Simulation summary

## Pb<sub>5</sub>STe<sub>3</sub>Se (Imm2, #44)
HSE12 results
remark: doubtful: it includes the strain energy of another functional's geometry
mixing enthalpy with respect to Immm Pb<sub>5</sub>SSe<sub>4</sub> and Immm Pb<sub>5</sub>STe<sub>4</sub>: 14.54 meV per atom